interstitial H atom in the vicinity of the a-HfO₂/a-In₂O₃ interface, on the a-HfO₂ side, 0.9 Å from interface 2, bonds: 1 O at charge +1, 2 In at charge -1 by r²SCAN (remark: one site in one model; shallow levels aren't counted) -> stable defect charge from VBM to CBM of amorphous In₂O₃ 1 e